First-principles data

Crystal; Method; Remark; Result
Fm-3m KF(100)/Fm-3m LiBr(100) stack, coincidence cell 2; r2SCAN+rVV10; -; "work per unit area to separate the interface into two free surfaces 0.270 J/m²; shortest distance across the interface 1.78 angstrom; interfacial dipole energy -1.32 eV"
Pnma BiCuS2(001)/P-3m1 CaCd2P2(0001) stack; r2SCAN+rVV10; -; "work per unit area to separate the interface into two free surfaces 0.651 J/m²; shortest distance across the interface 2.30 angstrom; interfacial dipole energy 0.629 eV"
P4/nmm AgLaOS(001)/P6_3/mmc WSe2(0001) stack; r2SCAN+rVV10; -; "work per unit area to separate the interface into two free surfaces 0.715 J/m²; shortest distance across the interface 2.55 angstrom; interfacial dipole energy 0.0766 eV"
P-3m1 Ag2BaS2(0001)/R-3 ZnTiO3(0001) stack; r2SCAN+rVV10; -; "work per unit area to separate the interface into two free surfaces 0.958 J/m²; shortest distance across the interface 2.45 angstrom; interfacial dipole energy -0.523 eV"
I4/mmm MoSi2(001)/P4/nmm BaHfN2(001) stack; r2SCAN+rVV10; this method failed a lab check: work of separation; work per unit area to separate the interface into two free surfaces 0.740 J/m²
Nb(110) on top of YF3(001) (β-YF3 structure); r2SCAN+rVV10; this method failed a lab check: a work of adhesion's change between two substrates; "reversible work per unit area to separate the interface into two free surfaces 1.05 J/m²; interfacial work of adhesion (bounded above by 2γ of the metal) 1.05 J/m²; Young contact angle θY 125 °"
Cmcm V2B3(010) on Fm-3m Cu(110), fit 2; r2SCAN+rVV10; -; "work per unit area to separate the interface into two free surfaces 3.88 J/m²; shortest distance across the interface 2.13 angstrom; CPD -0.420 eV"
Pm-3m LaCd(100) on P4/mmm CoPt(001); r2SCAN+rVV10; -; "work per unit area to separate the interface into two free surfaces 4.12 J/m²; shortest distance across the interface 2.95 angstrom; CPD -2.26 eV"
Im-3m Li(100)/Pnma ZrPtGe(100) stack; r2SCAN+rVV10; -; "work per unit area to separate the interface into two free surfaces 2.46 J/m²; shortest distance across the interface 2.52 angstrom; CPD -2.03 eV"
R-3m Bi2Se3(0001)/P2/c ScTaO4(010) stack; r2SCAN+rVV10; -; "work per unit area to separate the interface into two free surfaces 0.344 J/m²; shortest distance across the interface 2.98 angstrom; interfacial dipole energy -0.173 eV"
Im-3m Na(110)/I4_1/amd GdVO4(100) stack; r2SCAN+rVV10; this method failed a lab check: work of separation; work per unit area to separate the interface into two free surfaces 0.830 J/m²
Fm-3m SrTe(100)/Fd-3m Ge(111) stack; r2SCAN+rVV10; -; "work per unit area to separate the interface into two free surfaces 0.796 J/m²; shortest distance across the interface 2.85 angstrom; interfacial dipole energy -1.72 eV"
Fm-3m Xe(100) on P-4m2 InGaP2(100) [zincblende (110)]; r2SCAN+rVV10; -; "work per unit area to separate the interface into two free surfaces 0.141 J/m²; shortest distance across the interface 3.67 angstrom; interfacial dipole energy -0.337 eV"
C2/c Pd5B2(100)/Pmc2_1 AlGaN2(100) [wurtzite (11-20)] stack; r2SCAN+rVV10; this method failed a lab check: work of separation; work per unit area to separate the interface into two free surfaces 2.31 J/m²
Fm-3m Pt(100) on Cmcm ZrGe2(010), fit 3; r2SCAN+rVV10; -; "work per unit area to separate the interface into two free surfaces 4.52 J/m²; shortest distance across the interface 2.48 angstrom; CPD 2.11 eV"
P2_1/c SrBiO3(011)/6H SiC(0001)A stack, coincidence cell 2; r2SCAN+rVV10; -; "work per unit area to separate the interface into two free surfaces 4.36 J/m²; shortest distance across the interface 1.61 angstrom; interfacial dipole energy -0.802 eV"